| compound | case | theory | remark | result |
|---|---|---|---|---|
| bare TiN(100) | reaction CH3O3S* → CH3O2S* + O* at a full inhibitor layer of methanesulfonic acid (bound by MeSO3H → CH3SO3* + ½ H2; 5.6 per nm²), 1.78 nm² cell | rev-vdW-DF2//r2SCAN+rVV10 | r2SCAN+rVV10 missed its lab check on layers' densities and losses; the products may lie far above their lowest places | ΔE_rxn to the adsorbed products 1.55 eV |
| bare W(110) | reaction WOCl4 → WOCl3* + Cl* at a full inhibitor layer of butanethiol (bound by BuSH → C4H9S* + ½ H2; 6.1 per nm²), 1.48 nm² cell | optB88-vdW//r2SCAN+rVV10 | not checked against measurements; the inhibitors move aside, over an unknown barrier | ΔEr for forming the adsorbed products from the non-interacting reactants 0.13 eV |
| amorphous HfO2 with 6.7 × 10¹⁴ F atoms/cm² | reaction F* + HfCp(NMe2)3 → NMe2* + Hf(C5H5)F(NMe2)2 (HfCp(NMe2)3 = (cyclopentadienyl)tris(dimethylamido)hafnium), 1.19 nm² cell | r2SCAN+rVV10 | not checked against measurements; one patch of a glass that a learned potential made; the slab has a lower form | ΔEr for forming the adsorbed products from the non-interacting reactants -1.68 eV; ΔE_rxn (separated reactants → separated products) -0.23 eV; gaseous product desorption energy 1.45 eV |
| α-cristobalite SiO2(101) with a surface Si-H density of 4.9 nm⁻² | reaction Mo(CO)6 → Mo(CO)5* + CO, 1.63 nm² cell | ωB97M-V//r2SCAN+rVV10 | not checked against measurements | ΔEr for forming the adsorbed products from the non-interacting reactants 0.61 eV; ΔE_rxn (separated reactants → separated products) 0.74 eV; gaseous product desorption energy 0.13 eV |
| bare Ru(0001) surface | reaction Ru(tmm)(CO)3 → Ru(tmm)(CO)2* + CO* (Ru(tmm)(CO)3 = tricarbonyl(trimethylenemethane)ruthenium) at a full inhibitor layer of (dimethylamino)dimethyl(octyl)silane (bound by SiMe2(nOct)(NMe2) → SiC12H28N* + ½ H2; 1.9 per nm²), 1.57 nm² cell | r2SCAN+rVV10 | not checked against measurements | ΔEr for forming the adsorbed products from the non-interacting reactants -2.85 eV |
| a-Al2O3 slab with 7.2 surface OH per nm² | reaction [C6H5N]H* + ZnEt2 → [C6H5N]ZnEt* + C2H6 (ZnEt2 = diethylzinc) at a full inhibitor layer of aniline (bound by aniline + OH* → C6H6N* + H2O; 4.5 per nm²), less one molecule per cell,, 1.11 nm² cell | optB88-vdW//r2SCAN+rVV10 | not checked against measurements; one patch of a glass that a learned potential made; the slab has a lower form | ΔEr for forming the adsorbed products from the non-interacting reactants -1.01 eV |
| bare Cu(111) | reaction Co(CO)3(NO) → Co(CO)2(NO)* + CO* at a full inhibitor layer of aniline (bound by aniline → C6H6N* + ½ H2; 5.4 per nm²), less one molecule per cell,, 1.48 nm² cell | r2SCAN+rVV10 | not checked against measurements | ΔEr for forming the adsorbed products from the non-interacting reactants 0.70 eV |
| OH-terminated a-MoO3 (4.1 OH/nm²) as a model for molybdenum native oxide | reaction O-H* + Ru(EtCp)2 → O-Ru(EtCp)* + EtCpH (Ru(EtCp)2 = bis(ethylcyclopentadienyl)ruthenium) at a full inhibitor layer of 3-hexyne (bound by hexyne + H* → C6H11*; 2.7 per nm²), 1.46 nm² cell | HSE06-D3(BJ)//r2SCAN+rVV10 | not checked against measurements; one patch of a glass that a learned potential made | ΔE_rxn (separated reactants → separated products) 2.30 eV |
| β-Si3N4(0001) with Si-H and NH surface densities of 6.0 and 6.0 nm⁻² | reaction N-H* + Hf(NMe2)4 → N-Hf(NMe2)3* + HNMe2 (Hf(NMe2)4 = tetrakis(dimethylamido)hafnium), 1.50 nm² cell | optB88-vdW//r2SCAN+rVV10 | not checked against measurements; the gaseous product is hardly bound there | ΔEr for forming the adsorbed products from the non-interacting reactants -0.01 eV |
| Si(100)-(2×1), with one H on each dimer atom, carrying the product of Ru(chd)(CO)3 → Ru(chd)(CO)2* + CO | reaction RuH(chd)(CO)2* + H2 → RuH(chd)(CO)(H2)* + CO, 1.18 nm² cell | ωB97M-V//r2SCAN+rVV10 | not checked against measurements; other bonds change too | ΔEr for forming the adsorbed products from the non-interacting reactants 0.86 eV; ΔE_rxn (separated reactants → separated products) 1.02 eV; gaseous product desorption energy 0.16 eV |
| native oxide of Co metal (wurtzite CoO(0001) model, 5.7 bridging OH groups per nm²) | reaction O-[C4H12NSi]* + Hf(NMe2)4 → O-Hf(NMe2)3* + [C4H12NSi]NMe2 (Hf(NMe2)4 = tetrakis(dimethylamido)hafnium) at a full inhibitor layer of bis(dimethylamino)dimethylsilane (bound by SiMe2(NMe2)2 + H* → SiC4H12N* + C2H7N; 2.8 per nm²), less one molecule per cell,, 1.40 nm² cell | optB88-vdW//r2SCAN+rVV10 | not checked against measurements; this method nearly closes the oxide's gap | ΔE_rxn (separated reactants → separated products) -0.34 eV |